Σ35 (513)[11-2] symmetric tilt grain boundary in fcc Cu, uniaxially strained along the GB normal at 0 K with no lateral relaxation, 40-site bicrystal, minimum width 4.4 Å, GB spacing 12 Å, kinetic-energy cutoff 450 eV, strain from the length of the clean bicrystal | DFT (r2SCAN) | bond length of the Cu–Cu neighbors most stretched under load at 0% applied strain 2.72 Å | maximum void radius (center to nearest nucleus) at 0% strain 1.8 Å
gallium phosphide (GaP) in F-43m, cubic, Ga-site In in the core of the 90° Ga-core Shockley partial, Burgers vector 1/6⟨112⟩, line along ⟨110⟩, glide plane (111), core structure: glide set, with the double-period reconstruction, one defect per 15.4 Å of line | DFT (r2SCAN) | shortest interatomic distance from In in the bulk crystal (charge state 0) 2.50 Å | q_Löwdin(In), bulk, defect charge 0 0.32 e | relaxation volume in the bulk, charge state 0 10.0 Å³
clean Mo(110) + 3.6 F/nm², recoil ejection of F from the surface, single trajectory, topmost F bonded to 3 Mo atoms of the slab and given 5.69 eV of kinetic energy along the outward normal, 0.84 nm² supercell, T = 0 K | r2SCAN molecular dynamics (remark: the fragment may still share charge with the slab where its flight was stopped) | restoring force on F at 7.26 fs 2.45 eV/Å | restoring force on F at 15.44 fs 2.38 eV/Å | restoring force on F at 23.42 fs 1.89 eV/Å | restoring force on F at 34.85 fs 1.24 eV/Å | restoring force on F at 48.52 fs 0.59 eV/Å | restoring force on F at 61.16 fs 0.40 eV/Å
unpassivated Pd(111) surface, reaction NH3 → NH2* + H* (dissociative adsorption), A = 1.05 nm² per surface cell | r2SCAN+rVV10 (remark: r2SCAN+rVV10's magnetism here may be an artefact) | Bader charge of the reacting Pd atom at the transition state 0.20 e | Bader charge of the reacting N atom at the transition state -0.99 e | Bader charge of the reacting H atom at the transition state 0.08 e
SiHI$_2$/Si-terminated TaSi$_2$(10-12) with an I precoverage of 6.5 nm⁻², in-plane cell area 1.53 nm² | rev-vdW-DF2 (remark: this method missed its lab check on clean surfaces; the surface itself rearranges; the layer rearranges into a higher form than its reference, and a lower one may exist; the search may have missed a lower arrangement of the layer) | ΔE$_{form}$ with HI, SiH$_4$ and H$_2$ gases as the energy reference -1.00 eV
one N atom on free-standing monolayer h-BN with a six-atom pore (one ring) whose 6 edge atoms are each terminated by one H, at the penetration transition state | RPBE-D3(0) on r2SCAN+rVV10 geometries (remark: changing places with one of the sheet's atoms may be far easier) | total magnetization 3 μB
gas-phase reaction Ga(CF3)Cl2 → Ga(CF3)Cl + Cl | a collision-limit estimate on r2SCAN-D4//PBE0-D3(BJ) (remark: not checked against measurements) | log10(k∞,max/s⁻¹) at 200 °C -27.3 | log10(k∞,max/s⁻¹) at 300 °C -19.5 | log10(k∞,max/s⁻¹) at 400 °C -14.1
a-InGaO (In:Ga = 1:5), Ga atom (bonded to 5 O; 3.59 Å from the defect) at an O vacancy holding one H (charge +1; as H on metal; the missing O was bonded to 3 Ga; nearest metals Ga at 1.9 Å, Ga at 2.2 Å, Ga at 2.5 Å, Ga at 3.4 Å and Ga at 3.4 Å) | HSE06 on r2SCAN geometries (remark: such values missed their lab check; a learned potential made the glass; includes a lasting rearrangement of the glass) | ⁷¹Ga QCC (C_Q) -14.9 MHz
gas-phase dissociative electron attachment e⁻ + CrO2(OH)(OtBu) → CrO(OH)(OtBu) + O⁻ | r2SCAN-D4//ωB97X-D3(BJ) (remark: not checked against measurements; the double hybrid and the other functionals disagree) | thermochemical threshold E$_{th}$(0 K) 3.74 eV
AlH(CH$_3$)$_2$ adsorbate on the RhAl(110) slab with mixed Al–Rh termination and a pre-existing adlayer of 3.0 PF$_3$ units per nm², in-plane cell area 1.01 nm² | rev-vdW-DF2 (remark: this method missed its lab check on clean surfaces) | adsorption energy E$_{ads}$ (negative = bound) -2.18 eV
Ru(tmm)(CO)$_3$* → Ru(CO)$_3$* + tmm* on Ru(10-15) at a precoverage of 11.8 H per nm², 1.69 nm² cell, tmm: trimethylenemethane | harmonic transition-state theory on optB88-vdW//rev-vdW-DF2 (remark: the same calculation in rev-vdW-DF2 missed its lab check on clean surfaces' barriers; a ligand is bound by another atom than usual; may be too fast, as any rise to the separated fragments isn't counted) | decadic logarithm of the forward rate coefficient in s⁻¹ at 200 °C 5.5 | decadic logarithm of the forward rate coefficient in s⁻¹ at 300 °C 6.9 | decadic logarithm of the forward rate coefficient in s⁻¹ at 400 °C 7.9
atomic I on Cu-precovered (21.9 nm⁻²) Al-terminated θ-CuAl$_2$(001), in-plane cell area 1.46 nm² | RPBE//rev-vdW-DF2 (remark: the same calculation in rev-vdW-DF2 missed its lab check on clean surfaces; the surface itself rearranges; the layer rearranges into a lower form than its reference; the layer is metastable) | adsorption energy E$_{ads}$ (negative = bound) -1.69 eV | change in adsorption energy relative to the clean surface (positive = weaker binding) 0.69 eV
near-interfacial V_O defect with one N atom added, a-HfO$_2$ on a-SiO$_2$, model #2, distance from interface 1 into the amorphous HfO$_2$: 1.0 Å | hybrid DFT (HSE06) (remark: one site in one model; a lower structure may be missing; includes a wider rearrangement of the stack; an unsure charge correction; not checked against measurements) | binding energy of N relative to a free N atom (positive if bound), Fermi level at the VBM of amorphous HfO$_2$ 7.46 eV
reaction NH$_3$* + Cl* → NH$_2$* + HCl* on the Al/Ru-terminated RuAl(110) surface | r2SCAN+rVV10//rev-vdW-DF2 (remark: the same calculation in rev-vdW-DF2 missed its lab check; the slab's lower magnetic state isn't used) | E$_{act}$ vs. separately adsorbed reactants 1.72 eV
m-hafnia, carbon-tantalum pair (C$_\text{O}$–Ta$_\text{Hf}$), q = -1, 4-fold coordinated O site, host O–Hf bond lengths 2.14–2.25 Å | DFT (r2SCAN) | Q_Hf (Bader, single atom at r = 3.0 Å from the defect centre) 2.56 e | average partial charge from Bader analysis of 2 oxygen atoms 3.2 Å away from the defect center -1.29 e | Q_O (Bader, single atom at r = 3.3 Å from the defect centre) -1.30 e | average partial charge from Bader analysis of 2 oxygen atoms 3.4 Å away from the defect center -1.29 e | Q_O (Bader, single atom at r = 3.5 Å from the defect centre) -1.35 e | Q_O (Bader, single atom at r = 3.7 Å from the defect centre) -1.35 e
intermediate in the aqueous oxidation of the Si-Ge bond of SiF$_3$-Ge(SiH$_3$)$_3$ (a cluster model of SiGe) by H$_2$O$_2$, 3 further explicit waters, etchant at 1 mol/L, multistep oxidation; at this point: adduct | ωB97M-V/SMD//B3LYP-D4 | Wiberg bond order between the central Si and the leaving Ge 0.82 | q$_{IAO}$(central Si) 1.71 e | q$_{IAO}$(leaving Ge) -0.39 e | WBI of the newly formed Si–O bond 0.52
clean NiAl(110) surface, ordered monolayer of the alkyne C14H26 (R-C≡CH → RCC* + ½ H2, R = dodecyl), molecules packed at 4.33 per nm², 1 to a cell | optB88-vdW on rev-vdW-DF2 geometries (remark: not checked against measurements) | SAM formation energy per molecule vs the unfunctionalized surface and gas-phase precursor (negative if exothermic) -2.48 eV
the reaction CO2* → CO* + O* on Si-terminated Mo3Si(110) precovered with 3.0 CO per nm², 1.35 nm² cell | r2SCAN+rVV10//rev-vdW-DF2 (remark: the same calculation in rev-vdW-DF2 missed its lab check on clean surfaces' barriers) | activation barrier relative to the adsorbed reactant 0.57 eV | reverse reaction barrier with respect to separately adsorbed products 1.62 eV | transition-state destabilisation relative to the clean surface, both energies referenced to the gas (positive = less stable) 0.00 eV
rhombohedral perovskite LAO, hafnium-silicon pair (Hf$_\text{Al}$–Si$_\text{Al}$), charge +2, atom: O with 1 Si at 1.78 Å, 1 Hf at 2.06 Å and 4 La at 2.60 to 2.97 Å, 1.8 Å from the defect | r2SCAN ΔSCF (remark: such values missed their lab check) | O 1s BE shift vs. pristine crystal 0.97 eV | initial-state O 1s binding-energy shift with respect to the pristine crystal 1.03 eV | final-state relaxation contribution to the O 1s BE shift from the perfect-lattice value -0.06 eV
polar orthorhombic (Pca21) HfO$_2$ with Gd on 6.25% of the cation sites and F on 3.12% of the anion sites, fully relaxed, one Hf$_{30}$Gd$_2$O$_{62}$F$_2$ SQS, uniform shift-across (SA) switching path through Pbcm, O passing through the cation planes | HSE06 on r2SCAN+rVV10 geometries (remark: not checked against measurements) | barrier height for polarization switching 197.8 meV per formula unit
missing O atom with N added, near the boundary of amorphous HfO$_2$ on amorphous Al$_2$O$_3$, distance from interface 1 into the amorphous Al$_2$O$_3$: 0.1 Å | hybrid DFT (HSE06) (remark: one site in one model; the glass itself may hold the carrier; the defect moves or rebonds away from this site; a nearby site is lower; a lower state of another sort isn't counted; includes a wider rearrangement of the stack; an unsure charge correction; its depth differs with its charge; this method missed its lab check) | Fermi level above the amorphous HfO$_2$ VBM at which charge states +5 and +4 have equal formation energy 0.54 eV
amorphous oxide with a metal composition of In:Ga:Zn = 1:4:1, Ga atom (bonded to 5 O; 3.32 Å from the defect) at interstitial H (charge -1; as a hydroxyl; nearest metals Ga at 2.4 Å, Zn at 2.5 Å, Ga at 2.8 Å, In at 2.8 Å and Zn at 3.0 Å) | HSE06 on r2SCAN geometries (remark: such values missed their lab check; a learned potential made the glass; metals trap two of the electrons, and in HSE06 such forms are almost never as stable as charge +1) | ⁷¹Ga QCC (C_Q) -12.7 MHz
niobium trialuminide (NbAl$_3$) in I4/mmm, tetragonal, D0_22, uniaxial-stress compression along [001], lateral stresses relaxed to zero | DFT (r2SCAN) | true compressive stress at 0.8% compression 2.26 GPa | true compressive stress at 2% compression 5.75 GPa | true compressive stress at 4% compression 11.8 GPa | true compressive stress at 6% compression 18.1 GPa | true compressive stress at 8% compression 24.2 GPa | true compressive stress at 10% compression 29.9 GPa
gaseous CoCp(C4H6), name: (butadiene)(cyclopentadienyl)cobalt | ωB97M-V//ωB97X-D3(BJ) (remark: not checked against measurements; the double hybrid and the other functionals disagree) | vertical IP 6.81 eV | adiabatic ionisation potential (AIP) 6.40 eV